## Ba$_3$InNb$_2$O$_9$ (P-3m1)
r2SCAN results
magnetization M: 0.0 Bohr magnetons per atom

## Cs$_3$NiCl$_5$ (P-1)
r²SCAN+U+rVV10 results
magnetization M: 0.0 Bohr magnetons per atom

## GdHAt2 (P63/mmc)
r²SCAN+rVV10 results
magnetization M: 0.0 Bohr magnetons per atom

## KGdCuO$_3$ (C2/m)
r²SCAN+U results
magnetization M: 0.0 Bohr magnetons per atom

## CrCo$_2$Zn$_2$ (I4/mmm)
r2SCAN results
magnetization M: 0.0 Bohr magnetons per atom

## Am$_3$TaO$_6$ (P2$_1$/c)
r2SCAN results
magnetization M: 2.0 Bohr magnetons per atom

## Ni14AlP (P4/mmm)
r2SCAN results
magnetization M: 0.5 Bohr magnetons per atom

## Rb$_3$NiNp$_2$O$_9$ (P-3m1)
r²SCAN+U results
magnetization M: 0.0 Bohr magnetons per atom

## LaMn2AmO6 (Pmc21)
r²SCAN+U results
magnetization M: 0.2 Bohr magnetons per atom

## monoclinic TlPuI4 (C2/m)
r²SCAN+rVV10 results
magnetization M: 0.0 Bohr magnetons per atom

## Na2LiPuBr6 (R3)
r²SCAN+rVV10 results
magnetization M: 0.5 Bohr magnetons per atom

## Ce$_2$NCl$_2$F (Ibam)
r²SCAN+U results
magnetization M: 0.0 Bohr magnetons per atom

## tulameenite (FePt$_2$Cu)
r2SCAN results
magnetization M: 0.0 Bohr magnetons per atom

## Ti3Pd2Pt (P4/mmm)
r2SCAN results
magnetization M: 0.0 Bohr magnetons per atom

## VCrB$_4$ (I-4m2)
r2SCAN results
magnetization M: 0.0 Bohr magnetons per atom

## EuB$_2$H$_6$ (C2/m)
r2SCAN results
magnetization M: 0.8 Bohr magnetons per atom